{"formula": "LaRhIn₂(0 0 1)", "sg": "Cmcm, no. 63", "case": "terminated by In over LaRh", "xc": "r2SCAN meta-GGA", "surface energy [J/m2]": 1.17}
{"formula": "Ba₂N(101̄1)", "sg": "R3̄m, no. 166", "case": "terminated by Ba over N", "xc": "r2SCAN+rVV10", "surface energy [J/m2]": 0.37}
{"formula": "ilmenite LiNbO₃(101̄7)", "case": "terminated by O over a half-occupied layer of Li, O and Nb₂O₂", "xc": "r2SCAN meta-GGA", "surface energy [J/m2]": 0.51}
{"formula": "Sr₁₀Al₄Si₆O(1 0 0)", "sg": "Immm, no. 71", "case": "terminated by Sr₁₀Al₄Si₆O over Sr₁₀Al₄Si₆O", "xc": "r2SCAN meta-GGA", "surface energy [J/m2]": 0.89}
{"formula": "alpha-PtBi₂(0 1 0)", "case": "terminated by Bi over Pt", "xc": "r2SCAN+rVV10", "surface energy [J/m2]": 0.88}
{"formula": "GeSiTe3", "sg": "P-31m", "case": "(0001) surface, ending in 3 Te over Si", "xc": "r2SCAN+rVV10", "surface energy [J/m2]": 0.17}
{"formula": "LaAgAs₂(0 1 0)", "sg": "Pbcm, no. 57", "case": "terminated by a half-occupied layer of Ag over 2 As", "xc": "r2SCAN meta-GGA", "surface energy [J/m2]": 1.22}
{"formula": "ordered Sr₀.₇₅Ca₀.₂₅O(2 0 1)", "sg": "Cmmm, no. 65", "case": "terminated by Sr₃CaO₄ over Sr₃CaO₄", "xc": "r2SCAN meta-GGA", "surface energy [J/m2]": 0.63}
{"formula": "YAl(0 1 0)", "sg": "Cmcm, no. 63", "case": "terminated by Y over Al", "xc": "r2SCAN meta-GGA", "surface energy [J/m2]": 0.83}
{"formula": "Sc2Ti2N3", "sg": "C2/m", "case": "(20-1) surface, ending in Sc over N", "xc": "r2SCAN meta-GGA", "surface energy [J/m2]": 2.42}
{"formula": "trirutile-type MgTa₂O₆(1 0 1)", "case": "terminated by a half-occupied layer of Mg over O", "xc": "r2SCAN meta-GGA", "surface energy [J/m2]": 1.40}
{"formula": "Ti₄NbBi₄(1 0 0)", "sg": "I4/m, no. 87", "case": "terminated by Bi over Ti", "xc": "r2SCAN meta-GGA", "surface energy [J/m2]": 0.55}
{"formula": "Zr₆CoAl₂(101̄0)", "sg": "P6̄2m, no. 189", "case": "terminated by Zr over Al", "xc": "r2SCAN meta-GGA", "surface energy [J/m2]": 1.79}
{"formula": "YScAu6", "sg": "Pmm2", "case": "(010) surface, ending in half a plane of ScAu over 2 Au", "xc": "r2SCAN meta-GGA", "surface energy [J/m2]": 1.15}
{"formula": "Fe₃Si₄(2 0 1̄)", "sg": "C2/m, no. 12", "case": "terminated by Si over Si and Fe", "xc": "r2SCAN meta-GGA", "surface energy [J/m2]": 1.46}
{"formula": "Mn₃Sn₂(1 0 0)", "sg": "Pnma, no. 62", "case": "terminated by 2 Mn over MnSn", "xc": "r2SCAN meta-GGA", "surface energy [J/m2]": 1.21}
{"formula": "LaCo₂B₂(0 0 1)", "sg": "I4/mmm, no. 139", "case": "terminated by a half-occupied layer of La over B", "xc": "r2SCAN meta-GGA", "surface energy [J/m2]": 1.59}
{"formula": "Tl₂Cu₂Hf₃Se₈(1 0 0)", "sg": "C2/m, no. 12", "case": "terminated by Se over Tl", "xc": "r2SCAN+rVV10", "surface energy [J/m2]": 0.52}
{"formula": "ZnInGaO4", "sg": "R3m", "case": "(11-20) surface, ending in ZnInGaO4 over ZnInGaO4", "xc": "r2SCAN meta-GGA", "surface energy [J/m2]": 1.24}
{"formula": "C₆H₆Cl₂FeN₂S₂(1 0 0)", "sg": "C2/c, no. 15", "case": "terminated by H over C", "xc": "r2SCAN+rVV10", "surface energy [J/m2]": 0.16}
{"formula": "TaW(1 0 1)", "sg": "Imma, no. 74", "case": "terminated by W over Ta", "xc": "r2SCAN meta-GGA", "surface energy [J/m2]": 3.55}
{"formula": "BiAsSe(1 1 0)", "sg": "C2/m, no. 12", "case": "terminated by Se over BiAs", "xc": "r2SCAN+rVV10", "surface energy [J/m2]": 0.49}
{"formula": "GaMoF₆(011̄2)", "sg": "R3̄, no. 148", "case": "terminated by F over 2 F", "xc": "r2SCAN+U", "surface energy [J/m2]": 0.82}
{"formula": "La₆Co₁₃Sn(0 0 1)", "sg": "I4/mcm, no. 140", "case": "terminated by a half-occupied layer of Sn over 2 La", "xc": "r2SCAN meta-GGA", "surface energy [J/m2]": 0.94}
{"formula": "Ba₈RhPtAu₂(0 1 0)", "sg": "P2/m, no. 10", "case": "terminated by a half-occupied layer of Ba₂Rh over Ba₂Au", "xc": "r2SCAN meta-GGA", "surface energy [J/m2]": 0.50}
{"formula": "Ca₂RhZn₃(011̄2)", "sg": "R3̄m, no. 166", "case": "terminated by a half-occupied layer of Zn over Ca", "xc": "r2SCAN meta-GGA", "surface energy [J/m2]": 0.91}
{"formula": "Sr₃Zn₃In(0 0 1)", "sg": "Cmcm, no. 63", "case": "terminated by a half-occupied layer of SrZn over Sr", "xc": "r2SCAN meta-GGA", "surface energy [J/m2]": 0.73}
{"formula": "Ta₄Fe₄Si₇(1 0 0)", "sg": "I4/mmm, no. 139", "case": "terminated by 3 Si over Ta", "xc": "r2SCAN meta-GGA", "surface energy [J/m2]": 2.11}
{"formula": "T-phase Mg₃Mn₂Al₁₈(1 1 0)", "case": "terminated by a half-occupied layer of MgMn over 2 Al", "xc": "r2SCAN meta-GGA", "surface energy [J/m2]": 1.13}
{"formula": "BiPtTeO₆(101̄0)", "sg": "P3̄1c, no. 163", "case": "terminated by Te (out of PtTe) over a half-occupied layer of O, a half-occupied layer of O, Pt (out of PtTe) and Bi₂O₄", "xc": "r2SCAN meta-GGA", "surface energy [J/m2]": 0.43}
{"formula": "Y4Mg3Ru2", "sg": "P2/m", "case": "(10-1) surface, ending in half a plane of Mg over YMg", "xc": "r2SCAN meta-GGA", "surface energy [J/m2]": 0.81}
{"formula": "TmPdAl(0 0 1)", "sg": "Pnma, no. 62", "case": "terminated by Tm over Pd", "xc": "r2SCAN meta-GGA", "surface energy [J/m2]": 1.59}